{"formula": "amorphous phase of In-Ga-Zn-O with 1:2:1 cation stoichiometry", "case": "O atom (neighbours Ga at 1.81 Å (which has 4 O), Zn at 1.95 Å (4 O), In at 2.19 Å (6 O)), no defects, quench #7", "xc": "HSE06 ΔSCF on r²SCAN geometries", "remark": "not checked against measurements; a learned potential made the glass", "XPS chemical shift ΔEb of the O 1s level relative to its mean in the defect-free film [eV]": -0.39}
{"formula": "a-Al2O3/a-InGaZn4O7 stack", "case": "O atom (bonded to 3 Al at 1.92 to 2.09 Å and 1 In at 2.04 Å; bonded to the added In; 1.9 Å into the amorphous Al2O3 from the interface) at In on Al's site (charge 0; 2.1 Å into the amorphous Al2O3 from the interface) in a stack", "xc": "PBEsol ΔSCF on HSE06 geometries", "remark": "atoms' shifts narrowly missed their lab check; one small model of the interface", "O 1s CLS vs. the same atom with the defect absent [eV]": -0.11, "O 1s ΔBE, initial-state part (with defect minus without, same atom) [eV]": 0.21, "contribution of final-state screening to the oxygen 1s XPS shift compared with the same atom without the defect [eV]": -0.32}